Calculated properties

## hydroxylated monoclinic HfO2(001) with 7.6 bridging OH per nm², one impact of a neutral 25 eV Ar atom, incident along the normal, aimed at a point 0.1 Å from the highest Hf atom, on a line that passes 1.83 Å from O at the top and 1.78 Å from O 0.3 Å below the top, slab at 0 K, depths below the host's highest atom, negative above it
r2SCAN molecular dynamics results
remark: one trajectory, not a mean
kinetic energy carried by the projectile 1.2 fs into the trajectory: 25.03 eV
kinetic energy carried by the projectile 7.1 fs into the trajectory: 25.02 eV
kinetic energy carried by the projectile 13 fs into the trajectory: 24.69 eV
kinetic energy carried by the projectile 18.9 fs into the trajectory: 23.02 eV
kinetic energy carried by the projectile 26.3 fs into the trajectory: 12.54 eV
kinetic energy carried by the projectile 30.5 fs into the trajectory: 2.20 eV

## bare Si0.5Ge0.5(100), with buckled dimers (p(2×2)), one impact of a neutral 5 eV H atom, incident along the normal, aimed at a point 0.1 Å from the highest Si atom, on a line that passes 0.10 Å from Si 0.9 Å below the top and 1.97 Å from Ge 3.1 Å below the top, slab at 0 K, depths below the host's highest atom, negative above it
r2SCAN molecular dynamics results
remark: one trajectory, not a mean
kinetic energy carried by the projectile 11 fs into the trajectory: 5.31 eV
kinetic energy carried by the projectile 13 fs into the trajectory: 4.72 eV